Simulation summary

We ran MACE-MPA-0+D3(BJ) (machine-learned potential) on RbKCdO2 (I4mm) and found that its lowest zone-center optical phonon frequency (negative if imaginary) is 63.47 1/cm.
When Ga2BN3 (Imm2) (at 10 GPa) is calculated with DFT (r2SCAN), the lowest zone-center optical phonon frequency (negative if imaginary) is 177.6 1/cm.
When Li4NiN2 (Immm) is calculated with hybrid DFT (HSE06) (remark: not the ground state), the lowest zone-center optical phonon frequency (negative if imaginary) is 162.3 1/cm.
We ran DFT-PBEsol on W2Ru5Al (Amm2) and found that its lowest zone-center optical phonon frequency (negative if imaginary) is 83.68 1/cm.
When Li2MgCdAs2 (P-4m2) is calculated with DFT (r2SCAN), the lowest zone-center optical phonon frequency (negative if imaginary) is 88.65 1/cm.
We ran DFT-PBEsol on NaScTi2O6 (R3) and found that its lowest zone-center optical phonon frequency (negative if imaginary) is 165.3 1/cm, its orientationally averaged electronic relative permittivity εr,∞ is 5.762, its orientationally averaged refractive index in the long-wavelength limit is 2.400 and its signed birefringence (nε − nω) is -0.135.
When MoRh5 (Cmmm) is calculated with DFT-PBEsol, the lowest zone-center optical phonon frequency (negative if imaginary) is 129.9 1/cm.
When Cd5Hg2Se7 (R3m) is calculated with PET-MAD-S 1.6 (machine-learned potential), the lowest zone-center optical phonon frequency (negative if imaginary) is 15.71 1/cm.
When Ta3AgAu2Zn6 (Cmmm) is calculated with hybrid DFT (HSE06), the lowest zone-center optical phonon frequency (negative if imaginary) is 39.24 1/cm.
We ran PET-OMat-S (machine-learned potential) on Ru4Co4Si3Ge (Pm) and found that its lowest zone-center optical phonon frequency (negative if imaginary) is 95.20 1/cm.
When C6N6O3 (P21/c) (at 2 GPa) is calculated with HSE06+D3(BJ), the lowest zone-center optical phonon frequency (negative if imaginary) is 29.43 1/cm.
When In4BiAs2 (P1) is calculated with PET-OMat-S (machine-learned potential), the lowest zone-center optical phonon frequency (negative if imaginary) is 18.61 1/cm.